First-principles data

Q: What does HSE06 on r²SCAN+rVV10 geometries give for monoclinic (P21/c) HfO2 with Lu on 6.25% of the cation sites and Nb on 6.25% of the cation sites (stress-free, one quasi-random Hf28Lu2Nb2O64 cell) (remark: not checked against measurements)?
A: The calculated VBM–CBM gap (counting any defect levels) is 4.56 eV.

Q: What does HSE06 on r²SCAN+rVV10 geometries give for a 5-layer stack of MoS2 in AbA BcB CbC BaB AcA stacking (stacking written from the bottom layer up, anion sites capitalized) (remark: not checked against measurements)?
A: The calculated VBM–CBM gap is 1.47 eV.

Q: What does r²SCAN+rVV10 give for the antipolar Pbca phase of Hf0.5Zr0.5O2 with Mg substituted on 3.12% of the cation sites and 1.56% of the O sites vacant for charge compensation (epitaxially strained to the (111) plane of the polar phase at -1% biaxial strain, in its own lowest-energy orientation, single Zr16Hf15MgO63 SQS) (remark: not checked against measurements)?
A: The calculated VBM–CBM gap (counting any defect levels) is 4.31 eV.

Q: What does HSE06 on r²SCAN+rVV10 geometries give for Er-doped rocksalt AlN with 4.17% of the cation sites substituted (cell and ions relaxed to zero stress, single Al46Er2N48 SQS cell) (remark: this method missed its lab check; 4f levels left out)?
A: The calculated VBM–CBM gap (counting any defect levels) is 5.28 eV.

Q: What does HSE06 on r²SCAN+rVV10 geometries give for Zn-Ti co-doped wurtzite GaN with 4.17% Zn and 4.17% Ti on the cation sites (unstressed, one Ga44Zn2Ti2N48 SQS, +P to −P along the lowest unconstrained path located, 48 f.u. switched)?
A: The calculated VBM–CBM gap (at the transition state) is 3.02 eV.

Q: What does HSE06 on r²SCAN+rVV10 geometries give for wurtzite AlN with 16.7% In on the cation sublattice ((0001) thin film, in-plane biaxial strain +3%, one Al40In8N48 quasirandom supercell, homogeneous ferroelectric switching along the path through the planar h-BN-like configuration)?
A: The calculated VBM–CBM gap (at the transition state) is 3.53 eV.

Task: estimate the HSE06 on r²SCAN+rVV10 geometries result for wurtzite GaN with Mg on 2.08% of the cation sites and O on 2.08% of the anion sites (stress-free, one quasi-random Ga47MgN47O cell, lowest unconstrained path found for polarization reversal in 48 formula units).
Answer: calculated VBM–CBM gap (at the transition state) 3.04 eV

Task: estimate the HSE06 on r²SCAN+rVV10 geometries result for wurtzite Al0.75Sc0.25N with 8.33% La on the cation sublattice (unstressed, one Al32Sc12La4N48 SQS, +P to −P along the lowest unconstrained path located, 48 f.u. switched).
Answer: calculated VBM–CBM gap (at the transition state) 3.54 eV